First-principles data

Task: estimate the r²SCAN result for a regular O atom near the interface of SiO2 on Si0.5Ge0.5(001) strained to Si (0.5 Å into the amorphous SiO2 from interface 1, total charge +1, reaction: H in a bond of the channel → H on the interface's O) (remark: one path at one site in one model; not checked against measurements).
Answer: reverse barrier 1.24 eV

Q: What does HISS give for a Si dangling bond back-bonded to three O atoms near the SiO<sub>2</sub>/Si(110) interface (4.3 Å into the amorphous SiO2 from interface 2, total charge 0, reaction: Si-H + H2O → Si-OH + H2) (remark: one path at one site in one model; may include a change elsewhere in the stack; not checked against measurements)?
A: The reverse barrier is 2.30 eV.

Q: What does HISS give for a regular O atom near the interface of Al2O3 on cation-terminated In0.5Ga0.5As(001) (0.8 Å into the amorphous Al2O3 from interface 2, the lower cation-terminated (001) face of In0.5Ga0.5As against Al2O3, total charge +1, reaction: H in a bond of the channel → H on the interface's O) (remark: one path at one site in one model; the bonds that change differ from those named; the products have a lower arrangement; not checked against measurements)?
A: The reverse barrier is 1.11 eV and the reaction energy (final less initial state) is -0.01 eV.

Task: estimate the HSE result for the near-interface indium dangling bond (backed by two phosphorus atoms and one oxygen atom) in a stack of Al<sub>2</sub>O<sub>3</sub> on indium-terminated InP(001) (0.4 Å into the InP from interface 2, the lower cation-terminated (001) face of InP against Al2O3, total charge +1, reaction: In-H + H in a bond of the channel → bare In + H2) (remark: one path at one site in one model; the atom ends bonded to another, not bare; the bonds that change differ from those named; not checked against measurements).
Answer: reverse barrier 1.49 eV

Task: estimate the rev-vdW-DF2//r2SCAN+rVV10 result for the etch step (*O)3SiF + HCl(g) + NH3(g) → (*O)2SiClF + *OH + NH3(g) (HCl breaking the Si-O back bond, with NH3 as the proton's relay) on amorphous SiO<sub>2</sub> surface bearing 4.1 OH per square nanometer (reacting Si: initial d(Si-F) = 1.58 Å, d(Si-O) = 1.60, 1.61, 1.63 Å, 1.63 Å bond broken, 1.45 nm² supercell) (remark: r2SCAN+rVV10 missed its lab check on barriers; a higher saddle may lie on the way; one patch of a glass that a learned potential made; one site of one small amorphous model; the reference surface relaxed to a lower form; the saddle covers only a later part of the step; the saddle covers only part of the step; the surface is metastable, as it has a lower form).
Answer: reverse barrier (from the adsorbed products) 1.40 eV

Task: estimate the HSE06+D3(BJ) result for V_O near the a-Al<sub>2</sub>O<sub>3</sub>/1L-MoS<sub>2</sub> interface (6.2 Å into the amorphous Al2O3 from interface 1, total charge 0, reaction: the O vacancy + H2 → 2 H on its cations) (remark: one path at one site in one model; may include a change elsewhere in the stack; more than one step, with one saddle converged; not checked against measurements).
Answer: reverse barrier 2.92 eV

Q: What does HSE06-D3(BJ)//r2SCAN+rVV10 give for the reaction NH2* + H2S → SH* + NH3 (surface group's replacement) on amorphous Si3N4 with 4.3 NH2 and 4.3 NH per nm² (A<sub>cell</sub> = 1.16 nm²) (remark: not checked against measurements; a higher saddle may lie on the way; its edge-sharing tetrahedra may be unusually reactive; one patch of a glass that a learned potential made; the by-product is still bonded)?
A: The reverse barrier (from the adsorbed products) is 0.17 eV.

Q: What does HSE06-D3(BJ)//r2SCAN+rVV10 give for the etch step *InF + F2(g) → *InF-F + F (on 1 As), where F is shared with In (F2 splitting its F-F bond; once the site has reacted with 1 F2) on clean InAs(110) (1.57 nm² slab cell) (remark: not checked against measurements; a barrierless path may exist; a higher saddle may lie on the way; a lower path may exist; the saddle covers only a later part of the step; the saddle covers only part of the step)?
A: The reverse barrier is 0.04 eV.